compound & symmetry & case & method & remark & result \\
\hline
α-cristobalite SiO2(101) with 2.4 OSiMe3 and 2.4 OH per nm² & - & C atom (in a molecule with no bond to the surface; bonded to 3 H and C; one of 6 alike) of intact adsorbed W(NtBu)2(NMe2)2, coverage 0.61 per nm² & HSE06 ΔSCF on r2SCAN+rVV10 geometries & its lab check passed, but had no case like this; one of several forms of this termination & C 1s BE (vs. E_vac of the adsorbate-free surface, one-point calibration to experiment) 289.26 eV \\
bare monoclinic ZrO2(-111) & - & Si atom (in C2H6ClSi; bonded to 2 C and Cl, and to O of the surface) of reacted SiMe2Cl2 (split into C2H6ClSi (on O and Zr) and Cl (on Zr)), coverage 0.75 per nm² & r2SCAN+rVV10 & other products may be lower & shortest Si–C bond length 1.84 Å; maximum bond distance r_max(Si–C) 1.86 Å; silicon–chlorine bond length 2.15 Å; adsorbate–substrate bond distance d(Si–O) 1.63 Å; z − z(top heavy atom of the adsorbate-free surface) 1.7 Å \\
reaction Co(tmeda)Cl2* → Co(tmeda)Cl* + Cl* on Co/Si-terminated CoSi(100) precovered with 3.8 I per nm² & - & 1.56 nm² cell, tmeda: tetramethylethylenediamine & harmonic transition-state theory on rev-vdW-DF2 & this method missed its lab check on clean surfaces' barriers; the search may have missed a lower arrangement of the layer; any barrier to entering the layer is left out; may be too fast, as any rise to the separated fragments isn't counted & log₁₀ of the reaction probability per gas-surface collision at 300 °C, without blocking by the layer 0.0 \\
Ru(EtCp)2 adsorbed on Ru(10-15) precovered with 5.9 O per nm² & - & 1.69 nm² cell & rev-vdW-DF2 & the layer rearranges into a higher form than its reference, and a lower one may exist; an adsorbate's ring lies on the surface, and has nearly left its metal; an adsorbed state may be short-lived; the search may have missed a lower arrangement of the layer & shortest Ru_ads–Ru_surf distance 2.56 Å; d(C_ads–Ru_surf), shortest 2.19 Å; largest C-C bond length inside the adsorbate 1.54 Å; length of the longest Ru-C bond within the adsorbed species 2.31 Å; intra-adsorbate Ru–H bond length 1.90 Å; intra-adsorbate C–H bond length 1.16 Å \\
amorphous In-Ga-Zn-O (In:Ga:Zn = 2:3:1) & - & In atom (bonded to 6 O at 2.08 to 2.54 Å), defect-free, melt-quenched sample 7 & HSE06 on r2SCAN geometries & such values missed their lab check, which had only other elements; a learned potential made the glass & QCC C_Q for In-115 304 MHz \\
cation–anion co-doped tetragonal ZrO2 (P42/nmc) with La on 3.12% of cation sites and H on 1.56% of anion sites & - & fully relaxed, single Zr31LaO63H SQS & DFT-PBEsol & not checked against measurements & ⟨ε∞⟩ 5.58 \\
P diffusion along the coincidence interface of Ru(0001) with N-terminated TiN(111) & - & matched at 16:13 surface cells, rotated by 13.9°, TiN strained by 0.3% and 0.3% & DFT-r2SCAN & this method missed its lab check; an idealized interface & diffusion activation energy along [2-1-10], including any defect formation 2.29 eV; diffusion activation energy along [01-10], including any defect formation 2.29 eV; change in diffusion activation energy from bulk to boundary (direction of lowest activation energy) -1.33 eV; activation energy of the triple product sδD_gb minus that of bulk diffusion (easiest direction) -2.11 eV \\
added silver atom in borosilicate glass with B:Si = 4:15 & - & q = -1 e, Fermi level in mid-gap, arithmetic mean over the global-minimum sites of the cells & HSE06 on r2SCAN geometries & not checked against measurements; the glass is a bond-switching model & insertion energy relative to an isolated Ag atom 2.53 eV \\
Ni(111) with an adatom & - & reaction Ni(hfac)* → Ni(hfac)(g) at the added Ni atom (originally bonded to 3 Ni), 1.30 nm² surface cell & rev-vdW-DF2//r2SCAN+rVV10 & not checked against measurements & E_des of the etch product 2.65 eV \\
orthorhombic NiSi & Pnma, No. 62 & As–As solute pair (both atoms on Si lattice sites), structure type: MnP, supercell: 96 sites, pair distance: 3.77 Å, site-to-site distance: 3.80 Å, shared host neighbors: 2 & DFT-r2SCAN & not checked against measurements & binding energy Eb (positive values indicate an attractive interaction) 0.009 eV \\
hexagonal WSe2 (2H, P63/mmc) with 12.5% Ti occupancy of the W site (2.0×10²¹ Ti atoms/cm³) & - & bulk layered structure, periodically repeated neutral impurities, r2SCAN+rVV10 lattice of the pure host, spin-orbit coupling not included & HSE06 on r2SCAN+rVV10 geometries & not checked against measurements & energy of the conduction valley at 0.25 along K→H above the CBM, undoped host 0.259 eV; change in the conduction valley energy at 0.25 of the K→H path relative to the band edge due to doping 0.000 eV; depth of the valence valley at K below the valence band edge in the undoped host 0.192 eV \\
wurtzite GaN & P6_3mc, No. 186 & Sr at the Ga position, charge +1, spin 1, about Cs symmetry, nucleus: Ga with 4 N at 1.92 to 1.96 Å, 1.96 Å from the atom with the most spin, mean of 2 alike & r2SCAN on HSE06 geometries & - & CQ(⁶⁹Ga) 20.4 MHz; integrated spin magnetization in the atom's Voronoi volume -0.008 electrons \\
fluorinated m-ZrO2(-111), F areal density 18.0 × 10¹⁴ cm⁻² & - & reaction Zr* + 4 F* + 4 HBr(g) → Zr vacancy + ZrBr4(g) + 4 HF(g) at a top Zr atom (originally bonded to 6 F; already out on the surface, 6.4 Å from its lattice site), reconstructed surface, 1.33 nm² cell & r2SCAN+rVV10 & this method missed its lab check on which materials etch; the surface has many rebuilt forms, and lower ones may exist; the surface is metastable, as it has a lower form & overall reaction energy, normalised to the number of atoms removed 3.22 eV \\
fluorinated ZnO(10-10) surface of wurtzite, 11.9 F per nm² & - & surface F atom (bonded to 3 Zn; 1.8 Å below the adsorbate-free surface's top heavy atom) beside reacted ClF3 (split into ClF2 (on O and Zn) and F (on Zn)), adsorbed at an areal density of 0.75/nm² & PBEsol ΔSCF on r2SCAN+rVV10 geometries & its lab check passed, but had no case like this; the surface is metastable, as it has a lower form; other products may be lower & F 1s BE (vs. E_vac of the adsorbate-free surface, one-point calibration to experiment) 691.53 eV \\
zinc-blende InP & - & P-on-In antisite complexed with Mg at the In position, charge -1, C1 symmetry, local vibrational mode: the 12th highest of 14 found about its light atoms, in a phonon gap & DFT-r2SCAN & further local modes may be missing & displacement angle θ relative to ⟨111⟩ (defect Mg) 17 degrees \\
amorphous In-Ga-Zn oxide (In:Ga:Zn = 10:1:1) & - & O atom (bonded to 3 In and 1 Zn at 2.09 to 2.33 Å), defect-free, quenched sample 5 & HSE06 on r2SCAN geometries & such values missed their lab check; a learned potential made the glass & ¹⁷O NMR quadrupolar coupling parameter C_Q -4.72 MHz \\
polar orthorhombic HfO2 & Pca2_1, No. 29 & Ti at the Hf position complexed with C at the O position, charge +2, at a 3-fold site of O, C1 symmetry, local vibrational mode: the only one & PBEsol at r2SCAN's lattice & its lab check passed, but had no case like this & ν_harm 953 cm⁻¹ \\
polar orthorhombic (Pca21) HfO2 with Gd on 6.25% of the cation sites and compensating vacancies on 1.56% of the O sites & - & (001) film at 0% biaxial strain, one quasi-random Hf30Gd2O63 cell, uniform polarization reversal with the polar and spacer layers swapping roles & r2SCAN+rVV10 & not checked against measurements & barrier height for polarization switching 54.5 meV per formula unit; reaction energy of polarization switching, E_final − E_initial, without dopant rearrangement 19.3 meV per formula unit; half of the polarisation reversal 2P_s along the c-axis 49.5 μC/cm2 \\
bare bixbyite In2O3(111) & - & surface In atom (bonded to 5 O, and to Cl of the adsorbate; 1.1 Å below the adsorbate-free surface's top heavy atom; one of 3 alike) beside reacted ZrCl4 (split into Cl3Zr (on In and O) and Cl (on In)), coverage 0.56 per nm² & HSE06 ΔSCF on r2SCAN+rVV10 geometries & its lab check passed, but had no case like this; other products may be lower & indium 3d5/2 core-electron binding energy shift (ΔCEBE) from the same level in the substrate 0.47 eV \\
ZB GaAs & - & Cl at the As position, net magnetization 1 μB (q = +1), 0 μB (q = 0) & DD-r2SCAN & one charge is never the lowest (negative U) & charge-state transition level (+1/0) referenced to the VBM 0.97 eV; charge-state transition level (+1/0) under the CBM 0.38 eV \\
TiSi2O6 glass & - & one NH3 molecule & transition-state theory on PBE0-D3(BJ) on r2SCAN+rVV10 geometries & not checked against measurements; a learned potential made the glass; uncertain by an order of magnitude or more; a real film may be far more permeable; in some cells one of the path's saddles is unconfirmed, so the barrier may be too low, or a lower path may be missing, or counted from a lower form of the glass & log10 of the permeation coefficient in mol/(m·s·Pa) (low-pressure limit, 200 °C, median of 5 cells) -20.6; log10 of the permeation coefficient in mol/(m·s·Pa) (low-pressure limit, 400 °C, median of 5 cells) -19.1; log10 of the permeation coefficient in mol/(m·s·Pa) (low-pressure limit, 900 °C, median of 5 cells) -17.6 \\
amorphous Al2O3 with one added Tl atom & - & EF − E_VBM = Eg/2 & DD-PBE0 on r2SCAN geometries & not checked against measurements; a learned potential made the glass & ground-state charge state 1 e \\
reaction H2* → 2 H* on Si-terminated C54-TiSi2(111) precovered with 10.3 Cl per nm² & - & surface cell area 1.36 nm² & RPBE//rev-vdW-DF2 & the layer has a lower arrangement that the search missed; the barrier may be far too high, as the path may not begin at the reactant's lowest pose; the surface itself rearranges; counts from the reactant's rearranged layer; the top may be too high, as its layer is in a higher form than the reactant's; may include a further rebuilding of the surface & apparent activation energy relative to the gas-phase reactant 0.67 eV; TS energy shift, covered minus clean surface, gas-referenced 0.27 eV \\
near-interface H interstitial in SiO2/Ge(001) & - & host a-SiO2, depth from interface 2: 0.4 Å, bonded neighbors: 1 O at q = +1, 1 O at q = -1 & DFT-r2SCAN & one site in one model; one charge is only metastable; includes a wider rearrangement of the stack; its rebonding leaves an atom further out short of a bond; the H stays a proton, with its electrons on the stack's own atoms; its depth differs with its charge; the same calculation in HSE06 missed its lab check & thermodynamic charge-state transition energy (+1/-1) from the top of the germanium valence band 0.27 eV; thermodynamic charge-state transition energy (0/-1) from the top of the germanium valence band -0.13 eV \\
Nb_i in a-SiN:H ([H] = 20 at.%) & - & averaged over the lowest-energy site in each cell & r2SCAN+rVV10 on r2SCAN geometries & not checked against measurements; the glass is a bond-switching model & charge-state transition level (+2/+1) referenced to the VBM 0.85 eV; charge-state transition level (+1/0) referenced to the VBM 1.98 eV \\
rutile TiO2 & P42/mnm & Os on Ti's site, charge -1, spin 1/2, about C2h symmetry, nucleus: O with 3 Ti at 1.95 to 1.96 Å, 4.09 Å from the atom with the most spin, mean of 4 alike & DFT-HSE06 & - & ¹⁷O A-tensor eigenvalue of smallest magnitude 0.14 MHz; principal component of A(¹⁷O) with the second-largest magnitude 0.17 MHz; oxygen-17 hyperfine interaction tensor eigenvalue farthest from zero -0.94 MHz; core-polarisation term of the isotropic ¹⁷O HFCC 0.16 MHz \\
gas-phase abstraction Cu(P(CH3)3)(acac) + OH → Cu(P(CH2)(CH3)2)(acac) + H2O & - & acac: acetylacetonate & PW6B95-D3(BJ)//ωB97X-D3(BJ) & the same calculation in ωB97M-V missed its lab check on activation energies & Δ‡H at 298 K (doublet PES, referenced to separated reactants) -77.4 kJ/mol \\
third intermediate in the aqueous cleavage of the Si-N bond of Si(NH2)3-NH2 (a cluster model of silicon nitride) by acid hydrolysis with H3O⁺ & - & 4 further explicit waters, etchant at 1 mol/L, associative path; at this point: adduct & B3LYP-D4/C-PCM & - & r(Si–N_leaving) 1.714 Å; d(Si–O) of the new bond 1.664 Å; angle subtended at the central atom by the added group and the leaving group 121 degrees \\
penetration of atomic sulfur into the aluminum-terminated (110) surface of Al3Ta & - & 1.4 S atoms/nm², from the most stable surface site to the most stable site 2.15–5 Å below the surface & BEEF-vdW + harmonic transition-state theory on rescaled rev-vdW-DF2 geometries and vibrations & not checked against measurements; the saddle leads to a state with a displaced host atom & log₁₀ rate constant (s⁻¹) at 200 °C -54.8; log₁₀ rate constant (s⁻¹) at 300 °C -43.0; log₁₀ rate constant (s⁻¹) at 400 °C -34.8 \\
2H-MoTe2 & P6_3/mmc, No. 194 & Pb at the Mo position & G0W0 from r2SCAN + r2SCAN+rVV10 relaxation energies & spin-orbit coupling matters here, and is left out; a charge may not be stable; not converged with the cell's size; not checked against measurements & charge-state transition level (-1/-2) referenced to the VBM 1.00 eV \\
HfSiO4 & I41/amd & Ta on Si's site & DD-RSH-CAM & this method missed its lab check on levels & PL FWHM (300 K, hole capture, initial charge 0) 0.80 eV \\
elementary step N2H4* → NH2NH* + H* on F-covered Rh(111) with 11.9 preadsorbed F atoms per nm² & - & surface cell area 1.01 nm² & harmonic transition-state theory on rev-vdW-DF2 & this method missed its lab check on clean surfaces' barriers; a lower path, on which other bonds change too, may exist; any barrier to entering the layer is left out & log₁₀ of the reaction probability per gas-surface collision at 300 °C, without blocking by the layer 0.0 \\